α-cristobalite SiO2(101) with 4.9 single silanols per nm², band of the antisymmetric Si-C stretch of CH3 bonded to Si (mixed with the motion of the slab's own bonds; rock of CH3 bonded to Si; 2 modes per cell) at the reacting site before the step O-SiMe3* + ZrCl4 → O-ZrCl3* + SiMe3Cl (earlier: SiMe3(NMe2) binds at O-H and loses NMe2 as HNMe2), 1.6 nm² cell / DFT (PBEsol) (remark: such values missed their lab check in r2SCAN+rVV10; less sure, as it couples to atoms that were held) / intensity-weighted mean harmonic frequency 671 cm-1
clean (0001) surface of ruthenium, band of the antisymmetric deformation of CH3 bonded to N (mixed with the umbrella of CH3 bonded to N; the higher in wavenumber of 2 such; 2 modes per cell) at the reacting site before the step SiMe3* → SiMe2* + Me* (earlier: SiMe3(NMe2) dissociates at its bond to NMe2), A_cell = 1.0 nm² / r2SCAN+rVV10 (remark: such values missed their lab check in r2SCAN+rVV10) / intensity-weighted mean harmonic frequency 1489 cm-1 / harmonic wavenumber with deuterium substituted for hydrogen 1128 cm-1